At the PBE0-D3(BJ)//ωB97X-D3(BJ) level, the gas-phase dissociative ionization e⁻ + W(NtBu)2(NMe2) → W(NtBu)2 + NMe2⁺ + 2 e⁻ (remark: not checked against measurements; a ground state's spin is unsure; the ion is taken intact, though it has a lower isomer) shows a thermodynamic threshold (T = 0 K) of 12.58 eV. At the PBE0-D3(BJ)//ωB97X-D3(BJ) level, the gas-phase dissociative ionization e⁻ + Mg(OH)(OEt) → Mg(OH) + OEt⁺ (rearranged) + 2 e⁻ (remark: not checked against measurements) shows a thermodynamic threshold (T = 0 K) of 10.14 eV. According to PBE0-D3(BJ)//ωB97X-D3(BJ), the gas-phase dissociative electron attachment e⁻ + V(OH)3 → V(OH)2 + OH⁻ (remark: not checked against measurements) has a thermodynamic threshold (T = 0 K) of 2.25 eV. According to B2GP-PLYP-D3(BJ)//ωB97X-D3(BJ), the gas-phase dissociative ionization e⁻ + Sn(OH)4 → Sn(OH)3⁺ + OH + 2 e⁻ (remark: not checked against measurements) has a thermodynamic threshold (T = 0 K) of 11.78 eV. At the CCSD(T)//ωB97X-D3(BJ) level, the gas-phase dissociative electron attachment e⁻ + GaMe2Et → GaMeEt⁻ + CH3 (remark: not checked against measurements) shows a thermodynamic threshold (T = 0 K) of 2.17 eV. According to r2SCAN-D4//ωB97X-D3(BJ), the dissociative (e,2e) reaction of gas-phase GeH2Cl leading to neutral GeHCl and the H⁺ ion (remark: not checked against measurements) has a thermodynamic threshold (T = 0 K) of 15.65 eV. At the PBE0-D3(BJ)//ωB97X-D3(BJ) level, the gas-phase dissociative ionization e⁻ + SiMe2(NEtMe) → SiMe2 + NEtMe⁺ (rearranged) + 2 e⁻ (remark: not checked against measurements) shows a thermodynamic threshold (T = 0 K) of 8.22 eV. At the PBE0-D3(BJ)//ωB97X-D3(BJ) level, the gas-phase dissociative electron attachment e⁻ + GaMe3(NCMe) → GaMe2(NCMe) + CH3⁻ (NCMe: acetonitrile) (remark: not checked against measurements) shows a thermodynamic threshold (T = 0 K) of 3.26 eV. At the PBE0-D3(BJ)//ωB97X-D3(BJ) level, the gas-phase dissociative electron attachment e⁻ + ScH(vinyl)2 → ScH(vinyl)⁻ + C2H3 (remark: not checked against measurements) shows a thermodynamic threshold (T = 0 K) of 2.85 eV. At the ωB97M-V//ωB97X-D3(BJ) level, the gas-phase dissociative ionization e⁻ + Sb(NH2)3 → Sb(NH2)2 + NH2⁺ + 2 e⁻ (remark: not checked against measurements) shows a thermodynamic threshold (T = 0 K) of 14.02 eV. According to r2SCAN-D4//ωB97X-D3(BJ), e + CF2I → I + CF2+ + 2e (dissociative ionization, gas phase) (remark: not checked against measurements) has a thermodynamic threshold (T = 0 K) of 12.20 eV. At the ωB97M-V//ωB97X-D3(BJ) level, the gas-phase dissociative electron attachment e⁻ + TaCl5(C2H4) → TaCl4(C2H4)⁻ + Cl (remark: not checked against measurements) shows a thermodynamic threshold (T = 0 K) of 0.20 eV. According to PBE0-D3(BJ)//ωB97X-D3(BJ), e + WF(NH2) → NH2 + WF+ + 2e (dissociative ionization, gas phase) (remark: not checked against measurements; a ground state's spin is unsure) has a thermodynamic threshold (T = 0 K) of 12.26 eV. According to PBE0-D3(BJ)//ωB97X-D3(BJ), the gas-phase dissociative ionization e⁻ + Si(SiMe3)Cl2 → Si(SiMe3)Cl⁺ + Cl + 2 e⁻ (remark: not checked against measurements) has a thermodynamic threshold (T = 0 K) of 11.12 eV. According to PBE0-D3(BJ)//ωB97X-D3(BJ), dissociative electron attachment to gas-phase OCH3 yielding H⁻ and HCHO (parent molecule: methoxy radical) (remark: not checked against measurements) has a thermodynamic threshold (T = 0 K) of 0.48 eV. According to CCSD(T)//ωB97X-D3(BJ), the gas-phase ion-pair formation e⁻ + Mo(CO)2(CNMe) → Mo(CO)2⁺ + CNMe⁻ (as loosely held pieces) + e⁻ (CNMe: methyl isocyanide) (remark: not checked against measurements; some of this molecule's thresholds have a large triples correction) has a thermodynamic threshold (T = 0 K) of 9.52 eV.